Calculated properties

1. monoclinic ZrO2 (P21/c), C on O's site next to a vacancy of O, charge +1, spin 1/2, on the O site with 4 Zr at a mean 2.21 Å and the O site with 3 Zr at a mean 2.09 Å, about C1 symmetry, nucleus: Zr with 6 O at 2.06 to 2.32 Å and 1 C at 2.39 Å, 2.39 Å from the atom with the most spin: PBEsol on HSE06 geometries (remark: this charge is never the stable one; the sign means little, as η is near 1) C_Q(⁹¹Zr) 26.4 MHz